DFT results

clean NiSi(010) surface (indexed in Pnma with b as the shortest axis), surface Ni atom (bonded to H and 4 Si, and to Si of the adsorbate; 0.1 Å above the adsorbate-free surface's top heavy atom) beside reacted trisilylamine (split into H7NSi3 (on Ni and Si), H (on Si) and H (on Ni)), 0.89 nm⁻² coverage
functional: r2SCAN on r2SCAN+rVV10 geometries
remark: the thin slab distorts; the surface is metastable, as it has a lower form; other products may be lower
Bader charge of Ni (ground state): -0.38 e
Bader charge of Ni (with the core hole, counting its charge): -0.01 e

clean NiAl(110) surface, surface Ni atom (bonded to 6 Al and 4 Ni, and to S of the adsorbate; 0.1 Å above the adsorbate-free surface's top heavy atom) beside intact adsorbed H2S, 1.08 nm⁻² coverage
functional: r2SCAN on r2SCAN+rVV10 geometries
Bader charge of Ni (ground state): -1.23 e
Bader charge of Ni (with the core hole, counting its charge): -0.47 e